DFT results

At the DFT (PBEsol) level, Sc₃RbK₂Se₆ (Cm, #8) shows a frequency of the lowest Γ-point optical mode (negative values denote imaginary frequencies) of 78.90 cm-1, an average high-frequency dielectric constant of 6.683 and a directionally averaged long-wavelength refractive index of 2.585. At the DFT (r2SCAN) level, PtPdCr₆N₂ (Fm-3m, #225) (+6.75% shear strain between [001] and [110]) (remark: doubtful) shows a theoretical energy gap of 0.00 eV. According to DFT (PBEsol), Mg2Sb2Se3SI2 (Cm) has a S-wave velocity of the polycrystalline material of 2.068 km/s and a Debye temperature ΘD from the average sound velocity of 230.3 K. According to r²SCAN+rVV10, AgSnGe (F-43m, #216) (remark: doubtful) has a mean magnitude of the group velocity on the Fermi surface of 9.590 10⁵ m/s.